Simulation summary

BaSc2In2O (P4/mmm); DFT (r2SCAN); volume: 23.9 Å³ per atom
Tl2TaF7 (P21/c); DFT (r2SCAN); volume: 17.6 Å³ per atom
La2Te2S (R-3m); HSE06+D3; volume: 33.0 Å³ per atom
RbAlSi (P4/nmm); r2SCAN+rVV10; volume: 26.2 Å³ per atom
Cu2TaO4 (P-1); r2SCAN+U+rVV10; volume: 11.3 Å³ per atom
InTi2(PO4)3 (R-3c); hybrid DFT (HSE06); volume: 13.2 Å³ per atom
Co3Pt (Amm2); DFT (r2SCAN); volume: 12.0 Å³ per atom
Ba2In2Ta2O9 (P-3m1); DFT (r2SCAN); volume: 14.0 Å³ per atom